First-principles data

| crystal | symmetry | theory | formation energy [eV per atom] |
|---|---|---|---|
| K4HBr3 | Pm-3m | r²SCAN+rVV10 | -1.52 |
| hexagonal Sc3BeAl3Ge2 | No. 189 | DFT-r2SCAN | -0.61 |
| rhombohedral Zr2NCl2 | No. 166 | r²SCAN+rVV10 | -2.04 |
| orthorhombic potassium triselenide | No. 36 | r²SCAN+rVV10 | -0.96 |
| orthorhombic Li5Sb4 | No. 71 | r²SCAN+rVV10 | -0.49 |
| cubic OsIrP | No. 216 | DFT-r2SCAN | -0.16 |
| Zr2ReIn | P4/mmm | DFT-r2SCAN | -0.39 |
| rhombohedral PbPtO3 | No. 148 | DFT-r2SCAN | -0.89 |